Ir3Si2 [C2/m] / DFT (PBEsol) / density of states within about 0.4 eV of the Fermi energy 0.225 states/eV per atom
AlGa3N3As [Cm] / AM05 / density of states within about 0.4 eV of the Fermi energy 0.063 states/eV per atom
Zr₄Ga₃Si₅ [Cm] / hybrid DFT (HSE06) / density of states within about 0.4 eV of the Fermi energy 0.291 states/eV per atom
CdHgO₂ [P4/mmm] / DFT (PBEsol) / density of states within about 0.4 eV of the Fermi energy 0.190 states/eV per atom / highest Γ-point phonon frequency of the simulation cell 351.6 cm-1 / mixing energy relative to CdO and HgO in the Fm3̄m structure 5.872 meV atom⁻¹
TaMnIrRh [Pmmm] / optB88-vdW / density of states within about 0.4 eV of the Fermi energy 0.798 states/eV per atom / DOS spin polarization near E_F -25.24 % / highest spin magnetic moment among all atomic sites 2.044 μB
TaV₂N₃ [P31m] / vdW-DF2 / density of states within about 0.4 eV of the Fermi energy 0.682 states/eV per atom
HfZr2Rh6Ga3 [Immm] / DFT (PBEsol) / density of states within about 0.4 eV of the Fermi energy 0.306 states/eV per atom / isotropic shear modulus μ (Hill approximation) 76.73 GPa / VRH-averaged elastic modulus E 204.6 GPa / highest Γ-point phonon frequency of the simulation cell 226.0 cm-1 / mixing energy relative to HfRh₂Ga and ZrRh₂Ga in the I4/mmm structure -0.156 meV atom⁻¹ / Voigt-Reuss-Hill Poisson ratio ν_VRH 0.333
Ir5Ni [P4/mmm] / DFT (PBEsol) / density of states within about 0.4 eV of the Fermi energy 1.090 states/eV per atom / highest Γ-point phonon frequency of the simulation cell 253.8 cm-1
Ti₂VRh₉ [P3̄m1] / HSE12s / density of states within about 0.4 eV of the Fermi energy 0.497 states/eV per atom / highest Γ-point phonon frequency of the simulation cell 283.2 cm-1 / mixing energy relative to TiRh₃ and VRh₃ in the Pm3̄m structure -6.773 meV atom⁻¹
Sc2InP [C2/m] / DFT (r2SCAN) / density of states within about 0.4 eV of the Fermi energy 0.479 states/eV per atom / highest Γ-point phonon frequency of the simulation cell 357.0 cm-1
VCrSe₄ [P2/m] / BEEF-vdW / density of states within about 0.4 eV of the Fermi energy 0.646 states/eV per atom / DOS spin polarization near E_F 70.38 % / highest spin magnetic moment among all atomic sites 2.628 μB
Ti3Ir2Ga3 [P-62m] / DFT (r2SCAN) / density of states within about 0.4 eV of the Fermi energy 0.416 states/eV per atom
HfZrAsP [R3m] / hybrid DFT (HSE06) / density of states within about 0.4 eV of the Fermi energy 0.142 states/eV per atom
4Hb-tantalum disulphide, -2.25% (112̄0) biaxial strain / DFT (LDA) / density of states within about 0.4 eV of the Fermi energy 0.515 states/eV per atom
Pb₃Ge₅ [Pmm2] / r²SCAN+rVV10 / density of states within about 0.4 eV of the Fermi energy 0.180 states/eV per atom
MnNi₅ [P2/m] / optB88-vdW / density of states within about 0.4 eV of the Fermi energy 1.321 states/eV per atom / DOS spin polarization near E_F -15.13 % / highest spin magnetic moment among all atomic sites 3.169 μB
trimanganese silicide [Pm3̄n] / DFT (r2SCAN) / density of states within about 0.4 eV of the Fermi energy 1.009 states/eV per atom / DOS spin polarization near E_F 48.19 % / highest spin magnetic moment among all atomic sites 1.789 μB; vs measured: Mn3Si (D0_3, Fm-3m): ordered moment 0.19 μB (for Mn, 4.2 K, B/D sites)
Rb₂AgTeH [P4/mmm] / DFT (LDA) / density of states within about 0.4 eV of the Fermi energy 0.183 states/eV per atom
Ga₄Al₂N₃As₃ [P4̄m2] / WC / density of states within about 0.4 eV of the Fermi energy 0.144 states/eV per atom
IrRh3In4 [Im-3m] / TM / density of states within about 0.4 eV of the Fermi energy 0.470 states/eV per atom / mixing energy relative to RhIn and IrIn in the Pm3̄m structure -5.747 meV atom⁻¹
In₂B₄As₃Bi₃ [P3m1], at the lattice parameters of In₂B₄As₃Sb₃ / DFT (r2SCAN) / density of states within about 0.4 eV of the Fermi energy 0.059 states/eV per atom
Pd₂CuZn [Cmmm] / DFT (PBEsol) / density of states within about 0.4 eV of the Fermi energy 0.233 states/eV per atom / highest Γ-point phonon frequency of the simulation cell 234.3 cm-1
Ce2FeCo3P4 [C222] / PBEsol+SOC / density of states within about 0.4 eV of the Fermi energy 1.383 states/eV per atom / highest spin magnetic moment among all atomic sites 0.633 μB / maximum absolute m_orb over all atomic sites 0.043 μB / mixing energy relative to CeFe₂P₂ and CeCo₂P₂ in the I4/mmm structure 11.77 meV atom⁻¹
Sr₂Ir₂CdSi [P4mm] / DFT (r2SCAN) / density of states within about 0.4 eV of the Fermi energy 0.252 states/eV per atom / highest Γ-point phonon frequency of the simulation cell 392.1 cm-1
BaNbO₃ [Cmmm], at the lattice parameters of SrNbO₃ / DFT (PBEsol) / density of states within about 0.4 eV of the Fermi energy 0.228 states/eV per atom
ZrNbB₄ [Pmmm], 1/1 superlattice / TM / density of states within about 0.4 eV of the Fermi energy 0.255 states/eV per atom
Mo₃CP₂ [R32] / DFT (LDA) / density of states within about 0.4 eV of the Fermi energy 0.423 states/eV per atom / mixing energy relative to MoP and MoC in the P6̄m2 structure 183.3 meV atom⁻¹
CaZnSi [Cmcm] / optB88-vdW / density of states within about 0.4 eV of the Fermi energy 0.280 states/eV per atom
Hf₅TiS₆ [P6̄2m], -1% (0001) biaxial strain / DFT (LDA) / density of states within about 0.4 eV of the Fermi energy 0.155 states/eV per atom / strain energy per atom 2.753 meV atom⁻¹ / avg. in-plane stress (+ = tension) -2.631 GPa
Pt₅S₃Se₅Te₂ [P3m1], pressurized to 4 GPa / HSE06+D3(BJ) / density of states within about 0.4 eV of the Fermi energy 0.206 states/eV per atom
Ni₉GaGe₂ [P3̄m1] / r²SCAN+rVV10 / density of states within about 0.4 eV of the Fermi energy 0.610 states/eV per atom / DOS spin polarization near E_F -32.93 % / highest spin magnetic moment among all atomic sites 0.198 μB / mixing energy relative to Ni₃Ge and Ni₃Ga in the Pm3̄m structure -1.005 meV atom⁻¹
HfAlB₄ [P6/mmm], 1/1 superlattice / DFT (LDA) / density of states within about 0.4 eV of the Fermi energy 0.188 states/eV per atom